formula  theory  remark  activation barrier relative to the adsorbed reactant [eV]
reaction SiHCl* → SiCl* + H* on Si-terminated ZrSi2(021) (axes c < a < b)  optB88-vdW//rev-vdW-DF2  the same calculation in rev-vdW-DF2 missed its lab check; the barrier may be too low, as DFT didn't follow the whole path  0.25